First-principles data

Compound & Symmetry & Case & Method & Remark & Result \\
\hline
zirconium nickel silicide ZrNiSi2 & #63 & (001)-oriented surface, 3.8 Å film & DFT (LDA) & - & work function 4.81 eV \\
corundum-type V2O3 & R-3c & Hf substituting for V, 1 in 16 & HSEsol & doubtful: the cell isn't fully relaxed & density of states within about 0.4 eV of the Fermi energy 0.058 states/eV per atom; degree of spin polarisation around EF 99.56 %; net spin magnetic moment per cell 31 μ_B; max. atomic spin moment ms 1.784 μ_B \\
CaYLi2Pb2 intermetallic & #12 & - & DFT-r2SCAN & - & mean atomic volume 25.1 A^3/atom \\
palladium nickel germanide PdNiGe & #189 & (10-10)-oriented surface, 16.1 Å film & DFT-HSE06 & doubtful: it includes the strain energy of another functional's geometry & surface energy per unit area 1.63 J/m2 \\